Calculated properties

Formula, Space group, Case, Method, Remark, Result
rock-salt strontium oxide, -, "substitutional As impurity at the O site (As_O), substitution level 1/16", PBEsol+SOC, doubtful, total magnetic moment per cell 0.980 Bohr magnetons
ordered TiTa0.5Nb1.5, No. 2, "(010) face, thickness t = 16.0 Å", SOGGA, -, work function Φ 3.67 eV
Co4 In1 O8, No. 216, "(001) face, thickness t = 4.1 Å", LDA+U, -, total magnetic moment per atom 0.54 μB per atom
Mn6 Mo1 Ti5, No. 71, "(001) face, thickness t = 12.5 Å", PBEsol, -, mean density of states in a window of roughly ±0.2 eV centred on E_F 1.058 states/eV per atom; spin polarization near the Fermi level -20.83 %; max. atomic spin moment m_s 1.669 Bohr magnetons
ordered Sn0.125Ge0.625Si0.25, No. 6, "neutral missing Si atom (V_Si) (site 2 of 2), 32-atom supercell, referenced to the pure elements", r²SCAN, -, defect formation energy 1.87 eV
A15 triniobium aluminide, No. 223, "substitutional Rh impurity at the Nb site (Rh_Nb), substitution level 1/24", r²SCAN, -, ΔE_sub -1.31 eV
Mg1 Mo1 Rh2, No. 123, "neutral missing Rh atom (V_Rh), 32-atom supercell, referenced to the pure elements", r2SCAN+SOC, doubtful: it includes the strain energy of another functional's geometry, defect formation energy 2.52 eV
AuAg5, Pm, -, EAM (force field), -, mean atomic volume 17.1 A^3/atom
P1 Sb2 Sc6, No. 189, "substitutional In impurity at the Sb site (In_Sb), 8.33% In-doped", r2SCAN+D3(BJ)-ATM, -, mean density of states in a window of roughly ±0.4 eV centred on E_F 1.059 states/eV per atom
Cl5 Cs2 Tl1, No. 107, "neutral missing Tl atom (V_Tl), calculated in a cell of 32 atoms", HSE06, -, calculated gap between the highest occupied and lowest unoccupied levels 1.548 eV; total magnetic moment per cell 1 Bohr magnetons; max. atomic spin moment m_s 0.337 Bohr magnetons
Au1 Fr1 Se1, No. 63, "(100) face, thickness t = 14.6 Å", PBEsol, -, IP 4.11 eV
Cu2 Mg1 S2 Se2 Si1, No. 42, "(110) face, thickness t = 11.0 Å", N12-SX, -, calculated energy gap 2.19 eV
La2Ti2O7 (lanthanum dititanate), No. 12, "(110) face, thickness t = 17.3 Å", HSE06, -, E_vac − E_CBM 1.66 eV
H6 Li1 Mn1 Rb2, No. 164, -, HSE06, -, max. atomic spin moment m_s 1.764 Bohr magnetons
Hf1 P2 Pd2, No. 164, "neutral Hf antisite on the P site (Hf_P), calculated in a cell of 30 atoms", LDA, -, mean density of states in a window of roughly ±0.4 eV centred on E_F 0.478 states/eV per atom
Ba1 In8 Mg4, No. 12, "neutral missing Mg atom (V_Mg), 26-atom supercell, referenced to the pure elements", PBEsol, doubtful, defect formation energy 0.60 eV
Lu1 Pb2, No. 139, -, MS-B86bl, -, mean density of states in a window of roughly ±0.2 eV centred on E_F 0.857 states/eV per atom; average v_F 6.557 10⁵ m/s
RbPbTlBr6, P312, "(11-20) surface, 11.3 Å film", mBEEF, -, IP 7.16 eV
B20 PtAl, -, -, LDA, -, mean density of states in a window of roughly ±0.4 eV centred on E_F 0.240 states/eV per atom
Pt1 Sb1 Te1, No. 198, "(001) face, thickness t = 6.5 Å", r²SCAN, "doubtful: the cells may differ in a second way, such as a distortion that only some of them made, so their differences needn't come from the stated change", surface energy γ 0.51 J/m²
CoNi14Cu, Amm2, "neutral Cu-on-Ni antisite (site 6 of 7), 48-atom cell, from the pure elements", PBEsol, -, defect formation energy 0.17 eV
MgMn2F6, R-3, -, SCAN+rVV10, doubtful: it includes the strain energy of another functional's geometry, heat of formation -3.11 eV atom⁻¹
Bi2Ge3O9, P63/m, "C substituting for Ge, 1 in 6", SevenNet-0 (machine-learned potential), -, ΔE_sub 2.12 eV
Cr1 Hf1 N1, No. 129, "substitutional Ni impurity at the Cr site (Ni_Cr), substitution level 1/8", LDA, doubtful, mean density of states in a window of roughly ±0.4 eV centred on E_F 0.562 states/eV per atom; spin polarization near the Fermi level -3.25 %; total magnetic moment per cell 1.24 Bohr magnetons; max. atomic spin moment m_s 0.680 Bohr magnetons